At the AM05 level, HfTiMoPd (space group F-43m, no. 216) shows a D(E) averaged from about 0.2 eV below to about 0.2 eV above EF of 0.442 states/eV per atom and an average electron speed at the Fermi level of 3.867 10⁵ m/s.

According to r²SCAN, HfFe5 (space group F-43m, no. 216) (+3.6% [110] uniaxial strain) has a D(E) averaged from about 0.2 eV below to about 0.2 eV above EF of 0.368 states/eV per atom, a spin polarisation in the vicinity of the Fermi level of -22.29 %, a maximum site-projected spin moment of 3.073 μB, a total energy per atom referenced to zero strain of 12.31 meV per atom and a σ_uniaxial (tensile > 0) of 8.006 GPa.

According to HSE, NbRuB (space group P-62m, no. 189) has a D(E) averaged from about 0.2 eV below to about 0.2 eV above EF of 0.485 states/eV per atom.

At the HISS level, Ti6Si2P (space group P-62m) (on the lattice of Ti6Ga2P) shows a D(E) averaged from about 0.2 eV below to about 0.2 eV above EF of 0.296 states/eV per atom.